Computed values

compound; symmetry; case; functional; calculated direct band gap [eV]
CaBiAsO6; P312; -; r2SCAN+D3(BJ); 2.463
lutetium tantalate; P2/c; at the lattice parameters of GaTaO₄; LAK; 4.936